Calculated properties

r2SCAN meta-GGA predicts that a Ga atom (bonded to 4 O; 3.65 Å from the defect) at an O vacancy (charge 0; the missing O was bonded to 3 In and 1 Zn; nearest metals In at 1.7 Å, Zn at 2.0 Å, In at 2.5 Å, In at 2.9 Å and In at 2.9 Å) in a-InGaZnO$_{4}$ at a low density of 5.53 g/cm³ (remark: not checked against measurements; a learned potential made the glass; with the core hole its sign may differ) has an initial-state Ga 1s binding-energy shift (relative to its element's mean in the defect-free film) of 0.21 eV and an initial-state Ga 1s binding-energy shift (relative to the same atom without the defect) of -0.04 eV.